DFT results

compound, symmetry, system, theory, result
tetragonal KS8, I-4m2, -, PBEsol, density of states within about 0.4 eV of the Fermi level 0.388 states/eV per atom
tetragonal CoInIrSc, I-4m2, -, HSE06, density of states within about 0.4 eV of the Fermi level 0.256 states/eV per atom
tetragonal MgSi2Y3, P4/mmm, -, PBEsol, density of states within about 0.4 eV of the Fermi level 0.860 states/eV per atom; highest zone-centre vibration of the computed cell 244.2 cm⁻¹
monoclinic HfN6Y4Zr, C2/m, "-3.6% biaxial strain parallel to (001), zero out-of-plane strain", AM05, density of states within about 0.4 eV of the Fermi level 0.177 states/eV per atom
trigonal HfN6Nb2Ti3, P312, in the HfNb2Mo3N6 lattice, PBEsol, density of states within about 0.4 eV of the Fermi level 0.505 states/eV per atom
triclinic Al2BiSbTi8, P-1, -, PBEsol, density of states within about 0.4 eV of the Fermi level 0.909 states/eV per atom; shear modulus (Hill average) 64.30 GPa; Young's modulus (Hill average) 163.8 GPa; highest zone-centre vibration of the computed cell 316.7 cm⁻¹; energy of mixing from Ti4AlSb and Ti4AlBi in the C2/m structure 1.668 meV/atom; Poisson's ratio (Hill average) 0.274
Hf5ZrO6, P-6, +4.5% shear strain between [1-100] and [0001], N12, density of states within about 0.4 eV of the Fermi level 0.059 states/eV per atom; energy relative to the unstrained cell 11.42 meV/atom; shear stress 6.699 GPa
tetragonal Mo3Nb2Ta4W3, I4/mmm, -, LDA, density of states within about 0.4 eV of the Fermi level 0.730 states/eV per atom